Calculated properties

* (10-14) NiCl2, ligand transfer Cl* + Ga(CH3)3 → CH3* + GaCl(CH3)2, which hands CH3 to a top Ni atom (originally bonded to 5 Cl), 1.44 nm² cell: r²SCAN+rVV10 (remark: not checked against measurements) adsorption energy before reaction (negative if bound) -0.87 eV, reaction energy (from the separated reactants to the adsorbed products, before desorption) 0.44 eV, reaction energy (from the separated reactants to the separated products, in the surface's lowest form found) 0.83 eV
* amorphous SiO2 bearing 1.4 free OH groups per nm², ligand transfer O* + TaF5 → O-TaF4* + F*, which hands F to a top Si atom (originally bonded to 4 O), 1.45 nm² cell: RPBE//r²SCAN+rVV10 (remark: not checked against measurements; one patch of a glass that a learned potential made; the site is in a strained three-membered ring; the surface is metastable, as it has a lower form) adsorption energy before reaction (negative if bound) -0.19 eV, reaction energy (from the separated reactants to the product, at the best site found) -1.23 eV
* (100) LiF, ligand transfer F* + TaCl5 → Cl* + TaFCl4, which hands Cl to a top Li atom (originally bonded to 5 F), 1.18 nm² cell: HSE06-D3(BJ)//r²SCAN+rVV10 (remark: not checked against measurements) adsorption energy before reaction (negative if bound) -1.75 eV, reaction energy (from the separated reactants to the separated products) -0.10 eV, reaction energy (from the separated reactants to the adsorbed products, before desorption) -1.57 eV, desorption energy of the gaseous product 1.48 eV
* clean GaSb(110) surface, reaction Ga(C2H5)3(g) → Ga(C2H5)2* + C2H5* (dissociative adsorption; Ga(C2H5)2 goes to the Sb atom and C2H5 to the Ga atom) at two bonded surface atoms (bare Ga and bare Sb), 1.58 nm² cell: ωB97M-V//r²SCAN+rVV10 (remark: not checked against measurements) adsorption energy before reaction (negative if bound) -1.21 eV, reaction energy (from the separated reactants to the product) -1.58 eV
* hydroxylated β-Ga2O3(010) with 5.8 terminal and 5.8 bridging OH/nm², reaction O-H* + Ti(OiPr)4 → O-Ti(OiPr)3* + iPrOH (first ligand exchange), 1.37 nm² cell: RPBE//r²SCAN+rVV10 (remark: not checked against measurements) adsorption energy before reaction (negative if bound) 1.43 eV, reaction energy (from the separated reactants to the separated products) 0.92 eV, reaction energy (from the separated reactants to the separated products, at the best site found) 0.60 eV, reaction energy (from the separated reactants to the adsorbed products, before desorption) 1.18 eV, desorption energy of the gaseous product -0.26 eV
* Si(100)-(2×1):Cl with one Cl on each dimer atom, etch step Cl(g) → Cl (on its neighbour Si), with none of the surface's bonds parted (the first reaction of Cl• near the Si-Si back bond of (*Si)2(*SiCl)SiCl; doped with As; As in place of a subsurface Si, two bonds from the site), 1.18 nm² cell: RPBE//r²SCAN+rVV10 (remark: not checked against measurements; without the halogen atom's spin-orbit coupling) adsorption energy before reaction (negative if bound) -0.63 eV
* InAs(001)-β2(2×4), clean, reaction In(CH3)3(g) → In(CH3)2* + CH3* (dissociative adsorption; In(CH3)2 goes to the As atom and CH3 to the In atom) at a threefold atom at the trench's edge and the dimer atom that it bears (bare In and bare As), 2.96 nm² cell: rev-vdW-DF2//r²SCAN+rVV10 (remark: not checked against measurements) adsorption energy before reaction (negative if bound) -0.64 eV, reaction energy (from the separated reactants to the product) -1.03 eV
* otherwise H-covered Ge(001)-2×1, reaction BCl3(g) → BCl2* + Cl* (dissociative adsorption) at the two atoms of one dimer (bare Ge and bare Ge), 2.56 nm² cell: rev-vdW-DF2//r²SCAN+rVV10 (remark: not checked against measurements) adsorption energy before reaction (negative if bound) -0.58 eV, reaction energy (from the separated reactants to the product) -1.25 eV
* otherwise H-covered diamond(001)-2×1, reaction H(g) + F* → HF(g) (abstraction by a radical) at a surface C atom, a neighbouring C bears H, 1.01 nm² cell: ωB97M-V//r²SCAN+rVV10 (remark: not checked against measurements) adsorption energy before reaction (negative if bound) 0.04 eV, reaction energy (from the separated reactants to the separated products) -0.58 eV, reaction energy (from the separated reactants to the adsorbed products, before desorption) -0.98 eV, desorption energy of the gaseous product 0.41 eV
* otherwise H-passivated Ge(001)-2×1 surface, reaction SiCl4(g) → SiCl3* + Cl* (dissociative adsorption; SiCl3 goes to the Ge atom and Cl to the Sn atom) at neighbouring atoms of two dimers in one row (bare Ge and bare Sn), 2.56 nm² cell: rev-vdW-DF2//r²SCAN+rVV10 (remark: not checked against measurements) adsorption energy before reaction (negative if bound) -0.40 eV, reaction energy (from the separated reactants to the product) -1.43 eV
* β-Si3N4(0001) functionalized with 6.0 NH2 and 6.0 NH per square nanometer, reaction N-SiF3* + NH3 → N-SiF2(NH2)* + HF (co-reactant's ligand exchange; following N-H* + SiF4 → N-SiF3* + HF; the grafted Si is bonded to one NH of the surface), 1.50 nm² cell: HSE06-D3(BJ)//r²SCAN+rVV10 (remark: not checked against measurements) adsorption energy before reaction (negative if bound) -0.51 eV, reaction energy (from the separated reactants to the separated products) 0.80 eV, reaction energy (from the separated reactants to the adsorbed products, before desorption) 0.03 eV, desorption energy of the gaseous product 0.77 eV
* clean InSb(110) surface, reaction In(CH3)3(g) → In(CH3)2* + CH3* (dissociative adsorption; In(CH3)2 goes to the Sb atom and CH3 to the In atom) at two bonded surface atoms (bare In and bare Sb), 1.80 nm² cell: r²SCAN+rVV10 (remark: not checked against measurements) adsorption energy before reaction (negative if bound) -0.86 eV, reaction energy (from the separated reactants to the product) -1.34 eV
* (110)-oriented rutile TiO2 with a bare surface, etch step CHF3(g) → CHF2 (on 1 O and 1 Ti) + F (on 1 Ti) (CHF3 breaking its C-F bond), 1.15 nm² cell: HSE06-D3(BJ)//r²SCAN+rVV10 (remark: not checked against measurements; sensitive to the slab's thickness) adsorption energy before reaction (negative if bound) -0.51 eV, reaction energy (from the separated reactants to the product) -1.68 eV
* β-phase ZrF4(-111), ligand transfer F* + In(CH3)3 → CH3* + InF(CH3)2, which hands CH3 to a top Zr atom (originally bonded to 6 F), 1.80 nm² cell: r²SCAN+rVV10 (remark: not checked against measurements; a ligand has nearly transferred in the adsorbed state) adsorption energy before reaction (negative if bound) -0.92 eV
* hydroxylated rutile SnO2(110) with 4.7 terminal OH and 4.7 μ-OH per nm², reaction O-H* + InEt3 → O-InEt2* + C2H6 (first ligand exchange), 1.29 nm² cell: RPBE//r²SCAN+rVV10 (remark: not checked against measurements; charge probably enters the slab's conduction band, so it's sensitive to the k-mesh and method; sensitive to the slab's thickness) adsorption energy before reaction (negative if bound) 0.34 eV
* clean GaAs(110) surface, reaction GaCl3(g) → GaCl2* + Cl* (dissociative adsorption; GaCl2 goes to the As atom and Cl to the Ga atom) at two bonded surface atoms (bare Ga and bare As), 1.35 nm² cell: RPBE//r²SCAN+rVV10 (remark: not checked against measurements) adsorption energy before reaction (negative if bound) -0.97 eV, reaction energy (from the separated reactants to the product) -0.40 eV
* stepped 4H-SiC(0001) surface with bilayer steps, H-terminated except at the reaction site, reaction H(g) + SiH2Cl* → SiH2* + HCl(g) (abstraction by a radical) at a surface C atom at a step's edge, a neighbouring C bears H, 2.62 nm² cell: RPBE//r²SCAN+rVV10 (remark: not checked against measurements) adsorption energy before reaction (negative if bound) 0.03 eV, reaction energy (from the separated reactants to the separated products) -0.30 eV, reaction energy (from the separated reactants to the adsorbed products, before desorption) -0.28 eV, desorption energy of the gaseous product -0.02 eV
* fluorinated α-Al2O3(0001) with 15.3×10¹⁴ F/cm², ligand transfer F* + Si(CH3)3(OCH3) → OCH3* + SiF(CH3)3, which hands OCH3 to a top Al atom (originally bonded to 3 O and 3 F), 1.37 nm² cell: HSE06-D3(BJ)//r²SCAN+rVV10 (remark: not checked against measurements) adsorption energy before reaction (negative if bound) -0.50 eV, reaction energy (from the separated reactants to the separated products, in the surface's lowest form found) -0.43 eV